DFT results

crystal & space group & system & functional & remark & result \\
\hline
diamond cubic silicon & - & substitutional Ir atom, charge 0, spin 1/2, about C3v symmetry, nucleus: Ir with 4 Si at 2.31 to 2.34 Å, part of the defect and with the most spin & r2SCAN on HSE06 geometries & - & atomic spin population (Voronoi partitioning) 0.223 electrons \\
α-quartz SiO2 & P3221 & As on Si's site next to C on O's site, charge 0, spin 1/2, about C1 symmetry, nucleus: Si with 4 O at 1.60 to 1.64 Å, 2.81 Å from the atom with the most spin & DD-PBE0 on HSE06 geometries & - & atomic spin population (Voronoi partitioning) 0.013 electrons \\
monoclinic HfO2 & P21/c & Na on Hf's site, charge -2, spin 1/2, about C1 symmetry, nucleus: Hf with 7 O at 1.98 to 2.28 Å, 4.68 Å from the atom with the most spin & HSE06 hybrid DFT & this charge is never the stable one & atomic spin population (Voronoi partitioning) 0.000 electrons \\
beta-silicon nitride & P6$_3$/m, No. 176 & interstitial Ti, charge +2, spin 1, about S6 symmetry, nucleus: Si with 4 N at 1.70 to 1.77 Å, 2.84 Å from the atom with the most spin, mean of 6 alike & DD-PBE0 on HSE06 geometries & - & atomic spin population (Voronoi partitioning) 0.012 electrons \\
4H-silicon carbide & - & interstitial W, 4H polytype, charge +1, spin 1/2, about C3v symmetry, nucleus: Si with 4 C at 1.86 to 1.89 Å, 4.93 Å from the atom with the most spin, mean of 3 alike & HSE06 hybrid DFT & - & atomic spin population (Voronoi partitioning) 0.003 electrons; l = 1 component of the spin population in the atom's PAW sphere 0.001 electrons \\
monoclinic zirconium dioxide & - & complex of interstitial H and an O vacancy defect, charge -2, spin 1/2, on the O site with 4 Zr at a mean 2.21 Å, about C1 symmetry, nucleus: Zr with 1 H at 1.98 Å and 6 O at 2.12 to 2.31 Å, 3.28 Å from the atom with the most spin & r2SCAN on HSE06 geometries & - & atomic spin population (Voronoi partitioning) 0.142 electrons \\
2H-aluminum nitride & - & C-on-Al substitution, charge +2, spin 1/2, about Cs symmetry, nucleus: C with 3 N at 1.41 Å, part of the defect, 2.76 Å from the atom with the most spin & r2SCAN on HSE06 geometries & - & atomic spin population (Voronoi partitioning) 0.002 electrons \\
germanium-I & - & single vacancy, at the measured lattice, charge -1, spin 1/2, about Cs symmetry, nucleus: Ge with 4 Ge at 2.46 to 2.53 Å, 5.75 Å from the atom with the most spin & r2SCAN on HSE06 geometries & probably depends on the cell's size; sensitive to the k-mesh & atomic spin population (Voronoi partitioning) 0.034 electrons \\
anatase titanium dioxide & - & Fe-on-Ti substitution, charge -1, spin 5/2, about D2d symmetry, nucleus: Ti with 6 O at 1.90 to 2.00 Å, 3.03 Å from the atom with the most spin, mean of 4 alike & PBEsol on HSE06 geometries & - & atomic spin population (Voronoi partitioning) 0.014 electrons \\
InGaZnO4 & P2/m & Ir on Ga's site, Ga and Zn ordered in rows, charge +3, spin 1/2, about Cs symmetry, nucleus: In with 6 O at 2.12 to 2.31 Å, 3.71 Å from the atom with the most spin, mean of 2 alike & r2SCAN on HSE06 geometries & - & atomic spin population (Voronoi partitioning) 0.001 electrons \\
ordered Hf$_{0.5}$Zr$_{0.5}$O$_2$ & Pc, No. 7 & Cu-on-Hf substitution, polar orthorhombic phase, Hf and Zr in alternate (001) planes, charge +1, spin 2, about C1 symmetry, nucleus: Hf with 7 O at 2.09 to 2.21 Å, 3.82 Å from the atom with the most spin & PBEsol on HSE06 geometries & this charge is never the stable one; a lower, rearranged state exists; not a gapped ground state in this method & atomic spin population (Voronoi partitioning) -0.007 electrons \\